Computed values

[hybrid DFT (HSE06)] BiSbTe₃ (space group P2/m), Ru substitutional on Sb, ordered phase of the alloy: dNN(Ru–Te) at q = 0 = 2.68 Å, off-centre displacement of the Ru atom at charge 0 = 0.22 Å, dNN(Ru–Te) at q = -1 = 2.68 Å, off-centre displacement of the Ru atom at charge -1 = 0.25 Å